Computed values

Calculations on the reaction C2H3O2* + H2 → AcOH + H* at a full inhibitor layer of acetic acid (bound by AcOH + OH* → C2H3O2* + H2O; 3.9 per nm²) on amorphous Ta2O5 with 4.7×10¹⁴ OH/cm² (supercell area 1.27 nm², p_gas = 10 Pa) with transition-state theory on HSE06-D3(BJ)//r²SCAN+rVV10 (remark: r2SCAN+rVV10 missed its lab check on layers' densities and losses; one patch of a glass that a learned potential made; the loss may only thin the layer; the reference surface relaxed to a lower form; the slab has a lower form) yield a log10 of the site-normalised net rate (s⁻¹) at 150 °C, parallel reactions not considered of -14.4, a log10 of the site-normalised net rate (s⁻¹) at 250 °C, parallel reactions not considered of -10.3, a log10 of the site-normalised net rate (s⁻¹) at 350 °C, parallel reactions not considered of -7.5 and a log10 of the site-normalised net rate (s⁻¹) at 450 °C, parallel reactions not considered of -5.6.
Calculations on the reaction Hf(NMe2)4 → C8H23HfN4* + H* (by C-H scission; Hf(NMe2)4 = tetrakis(dimethylamido)hafnium) at a full inhibitor layer of 2,2,6,6-tetramethyl-3,5-heptanedione (enol) (bound by Hthd → C11H19O2* + ½ H2; 1.3 per nm²), less one molecule per cell, on bare W(110) (1.48 nm² cell, gas at 10 Pa) with transition-state theory on r²SCAN+rVV10 (remark: not checked against measurements; with estimated vibrations) yield a log10 of the site-normalised net rate (s⁻¹) at 150 °C, parallel reactions not considered of 4.1, a log10 of the site-normalised net rate (s⁻¹) at 250 °C, parallel reactions not considered of 4.1 and a log10 of the site-normalised net rate (s⁻¹) at 350 °C, parallel reactions not considered of 4.0.
With transition-state theory on rev-vdW-DF2//r²SCAN+rVV10, we obtain for the reaction [C6H13S]* + Ru(EtCp)2 → EtCp* + [C6H13S]Ru(EtCp) (Ru(EtCp)2 = bis(ethylcyclopentadienyl)ruthenium) at a full inhibitor layer of hexanethiol (bound by HexSH → C6H13S* + ½ H2; 6.1 per nm²), less one molecule per cell, on pristine Cu(111) (supercell area 1.48 nm², p_gas = 10 Pa) (remark: not checked against measurements; a lower path may exist; an inhibitor lifts off the surface, over an unknown barrier; from a constrained structure, not a true saddle; the final products' energy is unknown; with estimated vibrations) a log10 of the site-normalised net rate (s⁻¹) at 150 °C, parallel reactions not considered of -69.3, a log10 of the site-normalised net rate (s⁻¹) at 250 °C, parallel reactions not considered of -56.2 and a log10 of the site-normalised net rate (s⁻¹) at 350 °C, parallel reactions not considered of -47.2.
Calculations on the reaction [C5H7O2]* + MoCl5 → Cl* + [C5H7O2]MoCl4 at a full inhibitor layer of acetylacetone (enol) (bound by Hacac + NH2* → C5H7O2* + NH3; 3.4 per nm²) on amorphous Si3N4 with 4.3 NH2 and 4.3 NH per nm² (1.16 nm² cell, gas at 10 Pa) with transition-state theory on HSE06-D3(BJ)//r²SCAN+rVV10 (remark: not checked against measurements; a higher saddle may lie on the way; from a constrained structure, not a true saddle; its edge-sharing tetrahedra may be unusually reactive; one patch of a glass that a learned potential made; the slab has a lower form; with estimated vibrations) yield a log10 of the site-normalised net rate (s⁻¹) at 250 °C, parallel reactions not considered of -30.0, a log10 of the site-normalised net rate (s⁻¹) at 400 °C, parallel reactions not considered of -23.8 and a log10 of the site-normalised net rate (s⁻¹) at 550 °C, parallel reactions not considered of -19.8.
With transition-state theory on optB88-vdW//r²SCAN+rVV10, we obtain for the reaction O-H* + Ru(C6H6)(chd) → O-Ru(C6H6)(chd·H)* (Ru(C6H6)(chd) = (benzene)(1,3-cyclohexadiene)ruthenium) at a full inhibitor layer of bis(dimethylamino)dimethylsilane (bound by SiMe2(NMe2)2 + H* → SiC4H12N* + C2H7N; 2.1 per nm²) on amorphous SiO2 with 4.1×10¹⁴ OH/cm² (supercell area 1.45 nm², p_gas = 10 Pa) (remark: not checked against measurements; one patch of a glass that a learned potential made; the product can fall back, so it assumes a further step that takes 1 s; the slab has a lower form; with estimated vibrations) a log10 of the site-normalised net rate (s⁻¹) at 150 °C, parallel reactions not considered of -19.9, a log10 of the site-normalised net rate (s⁻¹) at 250 °C, parallel reactions not considered of -19.0 and a log10 of the site-normalised net rate (s⁻¹) at 350 °C, parallel reactions not considered of -18.4.
Calculations on the reaction O-[C5H13O2Si]* + MoCl5 → O-MoCl4* + [C5H13O2Si]Cl at a full inhibitor layer of trimethoxy(propyl)silane (bound by Si(nPr)(OMe)3 + H* → SiC5H13O2* + CH4O; 1.8 per nm²) on TiN(111), with a full layer of O in the places of the next N, and H on one O in three (1.62 nm² cell, gas at 10 Pa) with transition-state theory on rev-vdW-DF2//r²SCAN+rVV10 (remark: not checked against measurements; each molecule is taken to wait as the bound ion; the adsorbed precursor is ionized, so this holds only at about one per cell; with estimated vibrations) yield a log10 of the site-normalised net rate (s⁻¹) at 250 °C, parallel reactions not considered of -9.6, a log10 of the site-normalised net rate (s⁻¹) at 400 °C, parallel reactions not considered of -7.0 and a log10 of the site-normalised net rate (s⁻¹) at 550 °C, parallel reactions not considered of -5.6.
Calculations on the reaction O-H* + Mo(NtBu)2(NMe2)2 → O-Mo(NtBu)(NHtBu)(NMe2)2* (Mo(NtBu)2(NMe2)2 = bis(tert-butylimido)bis(dimethylamido)molybdenum) on amorphous Al2O3 with 7.2×10¹⁴ OH/cm² (supercell area 2.22 nm², p_gas = 10 Pa) with transition-state theory on rev-vdW-DF2//r²SCAN+rVV10 (remark: this method missed its lab check on sticking probabilities; a lower path may exist; a proton moves first, over the path's highest saddle; includes a surface proton's move; one patch of a glass that a learned potential made; the product can fall back, so it assumes a further step that takes 1 s; the product is barely a minimum; the slab has a lower form) yield a log10 of the site-normalised net rate (s⁻¹) at 150 °C, parallel reactions not considered of -5.3, a log10 of the site-normalised net rate (s⁻¹) at 250 °C, parallel reactions not considered of -8.2, a log10 of the site-normalised net rate (s⁻¹) at 350 °C, parallel reactions not considered of -10.2 and a log10 of the site-normalised net rate (s⁻¹) at 450 °C, parallel reactions not considered of -11.6.
With transition-state theory on r²SCAN+rVV10, we obtain for the reaction RuCpEt(CO)2 → Ru(C5H5)Et(CO)* + CO* (RuCpEt(CO)2 = dicarbonyl(cyclopentadienyl)(ethyl)ruthenium) at a full inhibitor layer of acetylacetone (enol) (bound by Hacac → C5H7O2* + ½ H2; 2.5 per nm²), less one molecule per cell, on pristine Ru(0001) (supercell area 1.57 nm², p_gas = 10 Pa) (remark: not checked against measurements; from a constrained structure, not a true saddle; the product can fall back, so it assumes a further step that takes 1 s; the top may be a constrained point on the way into the layer; with estimated vibrations) a log10 of the site-normalised net rate (s⁻¹) at 150 °C, parallel reactions not considered of 2.9, a log10 of the site-normalised net rate (s⁻¹) at 250 °C, parallel reactions not considered of 1.5 and a log10 of the site-normalised net rate (s⁻¹) at 350 °C, parallel reactions not considered of -0.8.
With transition-state theory on r²SCAN+rVV10, we obtain for the reaction O-[C4H12NSi]* + Hf(NMe2)4 → O-Hf(NMe2)3* + [C4H12NSi]NMe2 (Hf(NMe2)4 = tetrakis(dimethylamido)hafnium) at a full inhibitor layer of bis(dimethylamino)dimethylsilane (bound by SiMe2(NMe2)2 + H* → SiC4H12N* + C2H7N; 1.7 per nm²), less one molecule per cell, on amorphous HfO2 with 6.7×10¹⁴ OH/cm² (supercell area 1.19 nm², p_gas = 10 Pa) (remark: not checked against measurements; from a constrained structure, not a true saddle; one patch of a glass that a learned potential made; other bonds change too; the separated products may be too high; with estimated vibrations) a log10 of the site-normalised net rate (s⁻¹) at 150 °C, parallel reactions not considered of -7.4, a log10 of the site-normalised net rate (s⁻¹) at 250 °C, parallel reactions not considered of -6.6 and a log10 of the site-normalised net rate (s⁻¹) at 350 °C, parallel reactions not considered of -6.8.
Calculations on the reaction Zr(NMe2)4 → Zr(NMe2)3* + NMe2* (Zr(NMe2)4 = tetrakis(dimethylamido)zirconium) at a full inhibitor layer of (dimethylamino)trimethylsilane (bound by SiMe3(NMe2) + H* → SiC3H9* + C2H7N; 3.0 per nm²) on hydroxylated monoclinic ZrO2(-111), with 4.5 bridging OH per nm² (1.33 nm² cell, gas at 10 Pa) with transition-state theory on optB88-vdW//r²SCAN+rVV10 (remark: not checked against measurements; a higher saddle may lie on the way; from a constrained structure, not a true saddle; other bonds change too; with estimated vibrations) yield a log10 of the site-normalised net rate (s⁻¹) at 150 °C, parallel reactions not considered of -41.9, a log10 of the site-normalised net rate (s⁻¹) at 250 °C, parallel reactions not considered of -35.4 and a log10 of the site-normalised net rate (s⁻¹) at 350 °C, parallel reactions not considered of -31.1.
Calculations on the reaction N-H* + SiMe3(NMe2) → N-SiMe3* + HNMe2 (SiMe3(NMe2) = (dimethylamino)trimethylsilane) on 2×1 reconstruction of Si(100) with one NH2 and one H coadsorbed on each dimer and NH2 at the same end of every dimer in a row (supercell area 1.18 nm², p_gas = 10 Pa) with transition-state theory on HSE06-D3(BJ)//r²SCAN+rVV10 (remark: r2SCAN+rVV10 missed its lab check on sticking probabilities) yield a log10 of the site-normalised net rate (s⁻¹) at 150 °C, parallel reactions not considered of -11.7, a log10 of the site-normalised net rate (s⁻¹) at 250 °C, parallel reactions not considered of -9.9, a log10 of the site-normalised net rate (s⁻¹) at 350 °C, parallel reactions not considered of -8.7 and a log10 of the site-normalised net rate (s⁻¹) at 450 °C, parallel reactions not considered of -7.9.
Calculations on the reaction iPrOH → OiPr* + H* (by O-H scission; iPrOH = isopropanol) on pristine Mo(110) (supercell area 1.12 nm², p_gas = 10 Pa) with transition-state theory on optB88-vdW//r²SCAN+rVV10 (remark: r2SCAN+rVV10 missed its lab check on sticking probabilities) yield a log10 of the site-normalised net rate (s⁻¹) at 150 °C, parallel reactions not considered of 4.5, a log10 of the site-normalised net rate (s⁻¹) at 250 °C, parallel reactions not considered of 4.5, a log10 of the site-normalised net rate (s⁻¹) at 350 °C, parallel reactions not considered of 4.4 and a log10 of the site-normalised net rate (s⁻¹) at 450 °C, parallel reactions not considered of 4.4.
With transition-state theory on optB88-vdW//r²SCAN+rVV10, we obtain for the reaction N-H* + MoO2(acac)2 → N-MoO(OH)(acac)2* (MoO2(acac)2 = bis(acetylacetonato)dioxomolybdenum) on AlN(0001) with every outermost Al atom capped, 75% by NH2 and 25% by NH3 (supercell area 1.00 nm², p_gas = 10 Pa) (remark: r2SCAN+rVV10 missed its lab check on sticking probabilities; a higher saddle may lie on the way; crowded by its periodic images; other bonds change too; the polar slab has an unscreened field; the product can fall back, so it assumes a further step that takes 1 s; with estimated vibrations) a log10 of the site-normalised net rate (s⁻¹) at 150 °C, parallel reactions not considered of -8.4, a log10 of the site-normalised net rate (s⁻¹) at 250 °C, parallel reactions not considered of -10.1, a log10 of the site-normalised net rate (s⁻¹) at 350 °C, parallel reactions not considered of -11.2 and a log10 of the site-normalised net rate (s⁻¹) at 450 °C, parallel reactions not considered of -12.0.
With transition-state theory on optB88-vdW//r²SCAN+rVV10, we obtain for the reaction MoF6 → MoF5* + F* (opening one of the surface's Si-N bonds) on amorphous Si2N2O with 1.7 NH2, 3.4 OH and 3.4 NH per nm² (1.18 nm² cell, gas at 10 Pa) (remark: r2SCAN+rVV10 missed its lab check on sticking probabilities; a higher saddle may lie on the way; includes a surface proton's move; its edge-sharing tetrahedra may be unusually reactive; one patch of a glass that a learned potential made; the slab has a lower form; with estimated vibrations) a log10 of the site-normalised net rate (s⁻¹) at 150 °C, parallel reactions not considered of -6.0, a log10 of the site-normalised net rate (s⁻¹) at 250 °C, parallel reactions not considered of -5.1, a log10 of the site-normalised net rate (s⁻¹) at 350 °C, parallel reactions not considered of -4.5 and a log10 of the site-normalised net rate (s⁻¹) at 450 °C, parallel reactions not considered of -4.2.
Calculations on the reaction [C5H5N]H* + HfCl4 → [C5H5N]HfCl3* + HCl at a full inhibitor layer of pyridine (bound by pyridine + H* → C5H6N*; 1.4 per nm²), less one molecule per cell, on amorphous TiO2 with 4.1×10¹⁴ OH/cm² (supercell area 1.46 nm², p_gas = 10 Pa) with transition-state theory on rev-vdW-DF2//r²SCAN+rVV10 (remark: not checked against measurements; one patch of a glass that a learned potential made; with estimated vibrations) yield a log10 of the site-normalised net rate (s⁻¹) at 150 °C, parallel reactions not considered of -19.3, a log10 of the site-normalised net rate (s⁻¹) at 250 °C, parallel reactions not considered of -13.1 and a log10 of the site-normalised net rate (s⁻¹) at 350 °C, parallel reactions not considered of -8.9.
With transition-state theory on ωB97M-V//r²SCAN+rVV10, we obtain for the reaction Si-H* + Hf(NMe2)4 → Si-NMe2* + HfH(NMe2)3 (Hf(NMe2)4 = tetrakis(dimethylamido)hafnium) on hydrogen-terminated 4H-SiC(0001) surface with one H bonded to each topmost Si (supercell area 0.98 nm², p_gas = 10 Pa) (remark: r2SCAN+rVV10 missed its lab check on sticking probabilities; on the hexagonally stacked one of this polytype's two terraces; with estimated vibrations) a log10 of the site-normalised net rate (s⁻¹) at 150 °C, parallel reactions not considered of -20.9, a log10 of the site-normalised net rate (s⁻¹) at 250 °C, parallel reactions not considered of -18.0, a log10 of the site-normalised net rate (s⁻¹) at 350 °C, parallel reactions not considered of -15.9 and a log10 of the site-normalised net rate (s⁻¹) at 450 °C, parallel reactions not considered of -14.4.